Computed values

CrFeIr2 (space group Pmmm), +3% biaxial strain in the (001) plane, other dimensions held
functional: HSE06
DOS near EF (about ±0.2 eV): 0.449 states/eV per atom
spin polarization near the Fermi level: -27.84 %

tetragonal Ru2RhCo4Ni (space group P4/mmm, no. 123)
functional: rVV10
remark: doubtful
polycrystalline shear wave velocity: 3.485 km/s
elastic-constant Debye temperature TD: 501.0 K